We ran HISS on a rhenium-on-hafnium substitution in monoclinic HfO2 (space group P21/c, no. 14) (net spin 1 μB at charge -4 and 0 μB at charge -5) (remark: an unsure charge correction; the host also self-traps holes; such values missed their lab check) and found that its emission linewidth at 0 K for hole capture by the -5 charge state is 0.48 eV.
We ran transition-state theory on RPBE//r2SCAN+rVV10 on the reaction O-Hf(C5H5)(NMe2)2* + iPrOH → O-Hf(C5H5)(NMe2)(OiPr)* + HNMe2 (co-reactant's ligand exchange; following O-H* + HfCp(NMe2)3 → O-Hf(C5H5)(NMe2)2* + HNMe2; the grafted Hf is bonded to one O of the surface) on hydroxylated (101) surface of α-cristobalite SiO2, 4.9 OH nm⁻², all single silanols (1.63 nm² cell) (remark: r2SCAN+rVV10 missed its lab check on barriers; a higher saddle may lie on the way; a lower path may exist) and found that its log k (base 10, s⁻¹) referenced to the adsorbed state, T = 100 °C is -1.8 and its log k (base 10, s⁻¹) referenced to the adsorbed state, T = 200 °C is 1.3.
When the etch step (*Ge)(*Si)SiCl2 + HCl(g) → (*Si)SiCl3 + *GeH (HCl breaking the Si-Ge back bond; once the site has reacted with 1 HCl) on Cl-terminated Si0.5Ge0.5(100)-(2×1) surface with one Cl per dimer atom (1.22 nm² cell) is calculated with HSE06-D3(BJ)//r2SCAN+rVV10 (remark: not checked against measurements; includes the strain of a crowded layer; one random arrangement of the alloy), the E_ads before reaction (negative = bound) is -0.19 eV and the reaction energy from the separated reactants to the product, at the best site found is -0.25 eV.
When the reaction Ti(N(CH3)2)4(g) + Al(C2H5)3(g) → TiAl(s) + 2 HN(CH3)2(g) + 2 CH3NCH2(g) + 3 C2H4(g) + 3/2 H2(g) is calculated with r2SCAN+rVV10//rev-vdW-DF2 (remark: this method missed its lab check, putting depositions too far uphill), the reaction energy without zero-point or thermal corrections is 6.58 eV, the reaction free energy at 200 °C with each gas at 1 bar is 1.77 eV, the reaction free energy at 300 °C with each gas at 1 bar is 0.89 eV and the reaction free energy at 400 °C with each gas at 1 bar is 0.02 eV.
When the reaction Si-H* + Mo(NMe2)4 → Si-NMe2* + MoH(NMe2)3 (Mo(NMe2)4 = tetrakis(dimethylamido)molybdenum) on dimerized Si(100)-(2×1) surface saturated with one H atom per dimer atom (1.18 nm² cell) is calculated with rev-vdW-DF2//r2SCAN+rVV10 (remark: r2SCAN+rVV10 missed its lab check on barriers; from a constrained structure, not a true saddle), the ΔE‡ relative to the separated reactants is 0.24 eV.
We ran DFT-r2SCAN on the indium–vacancy complex (In_{Zn}–V_{Zn}) in OZn (charge -1) (remark: such values missed their lab check) and found that its initial-state ΔBE(O 1s) vs. defect-free crystal (single atom at r = 1.5 Å from defect center) is -0.94 eV, its initial-state ΔBE(O 1s) vs. defect-free crystal (single atom at r = 1.9 Å from defect center) is -1.00 eV, its initial-state EB(defective) − EB(pristine) for O 1s, averaged over 2 atoms 2.8 Å from the defect center is 0.01 eV, its initial-state EB(defective) − EB(pristine) for O 1s, averaged over 2 atoms 3.2 Å from the defect center is -1.57 eV and its initial-state ΔBE(O 1s) vs. defect-free crystal (single atom at r = 3.5 Å from defect center) is -0.17 eV.
When Al(CH3)3Cl* + RuCl3* → Al(CH3)2Cl* + Ru(CH3)Cl3* on RuAl(100) (Al termination) is calculated with optB88-vdW//rev-vdW-DF2 (remark: this method puts whole depositions too far uphill; an adsorbate has partly split; a bond is so stretched that an adsorbate may be little more than its pieces), the ΔrE for separately adsorbed species is -0.41 eV.
We ran r2SCAN+rVV10 on a 5-atom Rh cluster on graphene (lowest flat-lying form) and found that its shortest Rh-Rh distance in the cluster is 2.53 Å, its distance to the nearest surface C atom is 2.12 Å, its net Bader charge of the cluster is 0.64 e, its μ_spin(cluster), Hirshfeld is 4.6 μ_B and its adhesion energy of the cluster to the support, without cluster relaxation energy (positive = attractive) is 2.98 eV.
We ran scalar-relativistic r2SCAN on an isolated pair of neutral Cu and W atoms (lowest electronic state found, spin-unrestricted) and found that its net unpaired electron count at an internuclear distance of 0.35 Å is 1, its net unpaired electron count at an internuclear distance of 0.4 Å is 1, its net unpaired electron count at an internuclear distance of 0.45 Å is 1, its net unpaired electron count at an internuclear distance of 0.5 Å is 3, its net unpaired electron count at an internuclear distance of 0.6 Å is 3 and its net unpaired electron count at an internuclear distance of 0.7 Å is 3.
When the asymmetric 67° grain boundary (1 -2 0)/(-1 -4 2) in MnP-type RhSi is calculated with PBEsol + Landauer transport (remark: the same calculation in r2SCAN missed its lab check on pure metals' clean boundaries), the resistance–area product (RA) is 4.68 fΩ m², the mean electron reflectivity seen from the (1 -2 0) grain is 62.3 %, the mean electron reflectivity seen from the (-1 -4 2) grain is 63.4 % and the Landauer conductance per unit area is 0.1344 ×10¹⁵ S/m².
We ran r2SCAN+rVV10 on NH2 on θ = 0.5 ML O (threefold hollows, 2×1) on W(110) (coverage 0.88 per nm², intact) and found that its net charge of the adsorbed species by Bader partitioning is -0.47 e, its ΔWF on adsorption is -0.33 eV and its absolute value of the Hirshfeld magnetic moment on the adsorbate is 0.00 μ_B.
When the gas-phase dissociation TiH2Cl⁺ (rearranged) → TiHCl + H⁺ is calculated with ωB97M-V//ωB97X-D3(BJ) (remark: not checked against measurements), the E_diss at 0 K is 8.54 eV.